{"formula": "tetragonal La2Au3Al4Ge", "sg": "P-4m2", "case": "-2% uniaxial strain along [100]", "xc": "r2SCAN+SOC", "volume [Å³ per atom]": 20.4}
{"formula": "orthorhombic Nb3Mo2Co", "sg": "Cmmm", "xc": "MACE-MPA-0 (machine-learned potential)", "volume [Å³ per atom]": 16.2}
{"formula": "tetragonal Cs2SeCl2Br4", "sg": "I4/mmm", "xc": "MACE-MPA-0+D3(BJ) (machine-learned potential)", "volume [Å³ per atom]": 33.7}
{"formula": "orthorhombic Al3S4", "sg": "Cmmm", "xc": "r2SCAN", "volume [Å³ per atom]": 17.5}